DFT results

At the PBEsol on HSE06 geometries level, the As_Si–H_i pair in 4H-silicon carbide (4H polytype, charge +1, spin 1/2, on the quasi-cubic site of Si, about Cs symmetry, nucleus: H with 1 C at 1.13 Å, part of the defect, 3.51 Å from the atom with the most spin) (remark: this charge is never the stable one) shows an isotropic component of the ¹H hyperfine tensor of 233 MHz, an axial component b of the ¹H hyperfine tensor (with A∥ = a + 2b) of 2.61 MHz and a site spin magnetisation (Voronoi-cell integration) of 0.106 electrons.
According to HSE06 hybrid DFT, Mg on Al's site next to interstitial H in α-Al2O3 (R-3c) (charge +2, spin 1, about C1 symmetry, nucleus: H with 1 O at 0.99 Å, part of the defect, 2.9 Å from the atom with the most spin) has an isotropic component of the ¹H hyperfine tensor of -0.28 MHz, an axial component b of the ¹H hyperfine tensor (with A∥ = a + 2b) of 2.29 MHz and a site spin magnetisation (Voronoi-cell integration) of 0.001 electrons.
At the r²SCAN on HSE06 geometries level, the Ti_Si–H_i pair in beta-silicon nitride (charge -2, spin 1/2, about Cs symmetry, nucleus: H with 2 Si at 1.75 Å and 1 Ti at 1.78 Å, part of the defect, 1.78 Å from the atom with the most spin) shows an isotropic component of the ¹H hyperfine tensor of -15.8 MHz, an axial component b of the ¹H hyperfine tensor (with A∥ = a + 2b) of 10.5 MHz and a site spin magnetisation (Voronoi-cell integration) of 0.013 electrons.
According to PBEsol on HSE06 geometries, the H_i–N_i pair in baddeleyite-type hafnium oxide (charge +1, spin 1/2, about C1 symmetry, nucleus: H with 1 N at 1.05 Å and 1 Hf at 2.48 Å, part of the defect, 1.05 Å from the atom with the most spin) (remark: this charge is never the stable one) has an isotropic component of the ¹H hyperfine tensor of -32.8 MHz, an axial component b of the ¹H hyperfine tensor (with A∥ = a + 2b) of 21.3 MHz and a site spin magnetisation (Voronoi-cell integration) of 0.036 electrons.
At the DD-PBE0 on HSE06 geometries level, the Ga_Si–H_i pair in low quartz (silica) (charge -1, spin 1/2, about C1 symmetry, nucleus: H with 1 O at 0.98 Å, part of the defect, 2.51 Å from the atom with the most spin) (remark: this charge is never the stable one) shows an isotropic component of the ¹H hyperfine tensor of -0.06 MHz, an axial component b of the ¹H hyperfine tensor (with A∥ = a + 2b) of 1.84 MHz and a site spin magnetisation (Voronoi-cell integration) of 0.002 electrons.
According to DD-PBE0 on HSE06 geometries, the N_O–H_i pair in monoclinic zirconia (charge +1, spin 1/2, on the O site with 3 Zr at a mean 2.09 Å, about C1 symmetry, nucleus: H with 1 N at 1.03 Å and 2 Zr at 2.38 to 2.45 Å, part of the defect, 1.03 Å from the atom with the most spin) (remark: this charge is never the stable one) has an isotropic component of the ¹H hyperfine tensor of -42.4 MHz, an axial component b of the ¹H hyperfine tensor (with A∥ = a + 2b) of 25.8 MHz and a site spin magnetisation (Voronoi-cell integration) of 0.044 electrons.
At the DD-PBE0 on HSE06 geometries level, the Au_Si–H_i pair in diamond cubic silicon (Fd-3m) (charge -1, spin 1/2, about C1 symmetry, nucleus: H with 1 Au at 1.62 Å, part of the defect, 2.62 Å from the atom with the most spin) shows an isotropic component of the ¹H hyperfine tensor of -8.38 MHz, an axial component b of the ¹H hyperfine tensor (with A∥ = a + 2b) of -1.59 MHz and a site spin magnetisation (Voronoi-cell integration) of 0.020 electrons.